First-principles data

MgHgZn2Se4 in I-42m by Boltzmann equation in r²SCAN+rVV10 => coherence fraction κ_C/(κ_P + κ_C) at 300 K from r2SCAN BTE calculations 4.00 %, ratio of largest to smallest principal lattice thermal conductivity at 300 K from the phonon Boltzmann equation at the r²SCAN level 1.31, worst-direction phonon thermal conductivity k_ph at 300 K (Boltzmann transport, r2SCAN) 1.97 W/m·K, average frequency-normalised phonon linewidth at 300 K (Boltzmann transport, r2SCAN) 2.30 %, isotropically averaged lattice contribution to the thermal conductivity at 300 K (vdW-corrected r2SCAN) 2.38 W/m·K
ZnBa₂P₂ in Ibam by DFT-r2SCAN => shear modulus of elasticity 23 GPa, E-modulus 58 GPa
Ru₃CoSb₉Te₃ in R3̄ by DFT-r2SCAN => net spin moment 0.0 μB/atom
BiLaBaTe in P4/mmm by DFT-HSE06 => computed minimum direct band gap 0.31 eV
AlB2-type CaB₂ by r²SCAN, harmonic => frequency of the lowest-lying optic mode at the Brillouin-zone centre (r²SCAN, imaginary taken as negative) 274 cm-1, highest optical phonon frequency at the Gamma point calculated with r2SCAN without LO/TO splitting 660 cm-1, r2SCAN frequency of the softest cell-doubling mode (imaginary shown as negative) 159 cm-1, largest imaginary phonon frequency (r2SCAN, given as negative, 0 if none) 0 cm-1, highest r2SCAN phonon frequency 663 cm-1, phonon DOS centroid (r2SCAN) 401 cm-1
Na2TaNbO4 in Pmma by DFT-r2SCAN => ΔH_f -2.5 eV/atom
VMg₂O₃ in Immm by r²SCAN+U => ΔH_f -2.7 eV/atom
W₃B₂C₂ in P6₃/mmc, (202̄3) surface by DFT-r2SCAN => surface formation energy 3.9 J/m^2
InAgS₂ in P3m1 by DFT-r2SCAN => density ρ 5.49 g/cm3, decomposition energy (negative if stable) 30 meV per atom, E_coh 3.34 eV/atom; vs measured: InAgS2 (chalcopyrite, I-42d): density 5 g/cm³ (low-temperature form)
Sn₆Zn₇K₄Sb₁₀ in P4̄ by DFT-HSE06 => atomic volume 31 Å³ per atom
Cd₃Cu₉GeSb₃Se₁₃ in R3 by DFT-r2SCAN => incompressibility 51 GPa
Pd₂MgCa₂ in Immm, (001) surface by DFT-r2SCAN => electron work function 2.4 eV
Cu2S in P63/mmc by HSE06+D3 => ΔH_f -0.1 eV/atom; vs measured: formation enthalpy -19 kcal/mol (II, 298 K)
HfW2O8 in P-3m1 by DFT-HSE06 => net spin moment 0.0 μB/atom
GaInAgAsS₂ in Imm2, (101) surface by DFT-r2SCAN (remark: may be polar) => surface formation energy 0.5 J/m^2
Ge3SiTe6 in R3, temperature: 600, bands: hse06, carriers: electrons, doping: 19 by perturbation theory (r²SCAN) => ε_∞ (AMSET input) 10.0
AuNi₂Sc₃SiSb₂ in P3m1 by DFT-r2SCAN => net spin moment 0.0 μB/atom
AgCuP₄ in P2₁, temperature: 300 by Boltzmann equation in PET-MAD, on a structure that the potential relaxed and DFT didn't => direction-averaged lattice thermal conductivity at 300 K from the phonon BTE with a machine-learning interatomic potential 0.84 W/m·K, κ_ph at 300 K along the most thermally conductive direction, from the BTE using a machine learning potential (MLP) 0.98 W/m·K, lattice thermal conductivity along the least conductive direction at 300 K (BTE, machine-learned potential) 0.57 W/m·K, lattice thermal conductivity anisotropy ratio κ_max/κ_min at 300 K (BTE, machine-learned potential) 1.71, Tr(κ_L)/3 of the isotope-pure crystal at 300 K from the phonon Boltzmann equation with an ML interatomic potential 0.84 W/m·K, mean ratio of phonon linewidth to phonon frequency at 300 K from the Boltzmann equation with MLIP force constants 4.20 %
ordered GaAs₀.₈₇₅P₀.₁₂₅ in F4̄3m by DFT-r2SCAN => shear modulus of elasticity 49 GPa, E-modulus 120 GPa
Co₄K₃As₄ in I4̄3m by DFT-r2SCAN => density ρ 5.11 g/cm3, decomposition energy (negative if stable) 194 meV per atom, E_coh 3.19 eV/atom, DOS at E_F 0.56 per eV per atom
Ru₂Ca₂O₇ in P2₁ by HSE06, on the structure from r²SCAN, of the electrons alone, at long wavelengths => refractive index 2.614, optical birefringence 0.255
Au₄Cs in P6̄m2 by r²SCAN, for the best-conducting or the mean polarisation => energy of the first plasmon for the polarisation of highest conductivity or averaged over polarisations 5.05 eV
TaDyN₂Se in P3m1 by r²SCAN with independent particles and G0W0's gap, where absorption reaches 1 per μm (remark: by direct transitions alone, 0.96 eV above the indirect gap) => threshold energy hν for an absorption coefficient of 1 per micron 2.44 eV
LiAg3 in P63/mmc by DFT-r2SCAN => ΔH_f -0.1 eV/atom